First-principles data

optB88-vdW//r2SCAN+rVV10 gives the reaction [O]* + MoO2Cl2 → Cl* + [O]MoO2Cl* at a full inhibitor layer of CF3COOH (bound by CF3COOH → C2OF3* + O* + ½ H2; 3.9 per nm²) on bare Mo(110) (1.54 nm² cell) (remark: not checked against measurements; what leaves is a radical) a reaction energy (from the separated reactants to the separated products) of 3.49 eV.
transition-state theory on optB88-vdW//r2SCAN+rVV10 predicts that the reaction Ru(tmm)(CO)3 → Ru(tmm)(CO)2* + CO (Ru(tmm)(CO)3 = tricarbonyl(trimethylenemethane)ruthenium) at a full inhibitor layer of ethanol (bound by EtOH + OH* → C2H5O* + H2O; 5.7 per nm²), less one molecule per cell, on wz-CoO(0001) with 5.7 bridging OH nm⁻², as a model of the native oxide on cobalt (1.40 nm² cell, gas at 10 Pa) (remark: not checked against measurements; from a constrained structure, not a true saddle; this method nearly closes the oxide's gap; with estimated vibrations) has a log10 of the rate constant of the reaction from the adsorbed state in s⁻¹ (250 °C) of -10.1.
transition-state theory on rev-vdW-DF2//r2SCAN+rVV10 predicts that the reaction MoF6 → MoF5* + F* on wurtzite-phase ZnO(0001) hydroxylated to a coverage of 5.6 bridge-bonded OH per nm² (1.08 nm² cell, gas at 10 Pa) (remark: this method missed its lab check on sticking probabilities; other bonds change too; the polar slab has an unscreened field) has a log10 of the reverse rate constant in s⁻¹ (250 °C) of 8.3.
transition-state theory on ωB97M-V//r2SCAN+rVV10 predicts that the reaction O-H* + TiI4 → O-TiI3* + HI at a full inhibitor layer of (dimethylamino)trimethylsilane (bound by SiMe3(NMe2) + H* → SiC3H9* + C2H7N; 2.8 per nm²) on amorphous SiO$_{2}$ surface with an OH density of 4.1 nm⁻² (1.45 nm² cell, gas at 10 Pa) (remark: not checked against measurements; one patch of a glass that a learned potential made; the slab has a lower form; with estimated vibrations) has a Arrhenius activation energy of the reaction from the adsorbed state (400 °C) of 2.15 eV, a log10 of the rate constant of the reaction from the adsorbed state in s⁻¹ (400 °C) of -4.5, a log10 of the reverse rate constant in s⁻¹ (400 °C) of 5.1 and a log10 of the reaction probability per collision (400 °C) of -18.8.
rev-vdW-DF2//r2SCAN+rVV10 gives the reaction O-[C8H11O2Si]* + HfCp(NMe2)3 → O-Hf(C5H5)(NMe2)2* + [C8H11O2Si]NMe2* (HfCp(NMe2)3 = (cyclopentadienyl)tris(dimethylamido)hafnium) at a full inhibitor layer of trimethoxy(phenyl)silane (bound by SiPh(OMe)3 + H* → SiC8H11O2* + CH4O; 2.5 per nm²), less one molecule per cell, on amorphous HfO$_{2}$ surface with an OH density of 6.7 nm⁻² (1.19 nm² cell) (remark: not checked against measurements; a spectator ligand has slipped on or left its metal; one patch of a glass that a learned potential made; other bonds change too; the reference layer relaxed to a lower form) a reaction energy (from the separated reactants to the adsorbed products) of 0.92 eV.
r2SCAN+rVV10 predicts that the reaction Ru(chd)(CO)3 → Ru(chd)(CO)2* + CO* (Ru(chd)(CO)3 = tricarbonyl(1,3-cyclohexadiene)ruthenium) at a full inhibitor layer of 3-hexyne (bound by hexyne → C6H9* + ½ H2; 2.7 per nm²), less one molecule per cell, on bare copper(111) (1.48 nm² cell) (remark: the inhibitors move aside, over an unknown barrier) has a reacting Ru-C distance at the transition state of 2.50 Å, a reacting Ru-Cu distance at the transition state of 3.13 Å and a reacting C-Cu distance at the transition state of 3.22 Å.
transition-state theory on r2SCAN+rVV10 predicts that tricarbonyl(trimethylenemethane)ruthenium adsorbed on a full inhibitor layer of benzaldehyde (bound by benzaldehyde → benzaldehyde*; 2.2 per nm²) on bare TiN(100) (1.78 nm² cell, gas at 10 Pa) (remark: not checked against measurements; with estimated vibrations) has a log10 of the equilibrium fractional coverage by the intact molecule, ignoring reactions (250 °C) of -10.4.
ωB97M-V//r2SCAN+rVV10 predicts that the reaction Ru(acac)2(CO)2 → RuC12H14O6* (in which the surface's Si-N bond parts; Ru(acac)2(CO)2 = bis(acetylacetonato)dicarbonylruthenium) on amorphous Si3N4 with 4.3 NH2 and 4.3 NH per nm² (2.33 nm² cell) (remark: r2SCAN+rVV10 missed its lab check on barriers; its edge-sharing tetrahedra may be unusually reactive; one patch of a glass that a learned potential made; the slab has a lower form) has an activation barrier (from the adsorbed state) of 1.38 eV and a transition-state energy (relative to the separated reactants) of 0.20 eV.